r²SCAN+rVV10 with HSE06 band edges predicts that Pm-3m ScF3(110) on Pm-3m BaSnO3(100), fit 3 has a valence-band edge of ScF₃ above that of BaSnO₃ of -3.17 eV and a conduction-band edge of ScF₃ above that of BaSnO₃ of 3.04 eV.
HSE06 + SOC predicts that In0.8125Ga0.1875As/In0.8125Ga0.1875P on InP(001) has a conduction-band edge of In₀.₈₁₂₅Ga₀.₁₈₇₅P above that of In₀.₈₁₂₅Ga₀.₁₈₇₅As of 0.483 eV, a valence-band edge of In₀.₈₁₂₅Ga₀.₁₈₇₅As above that of In₀.₈₁₂₅Ga₀.₁₈₇₅P of 0.464 eV, a theoretical band gap Eg of In₀.₈₁₂₅Ga₀.₁₈₇₅As of 0.421 eV and a theoretical band gap Eg of In₀.₈₁₂₅Ga₀.₁₈₇₅P of 1.37 eV.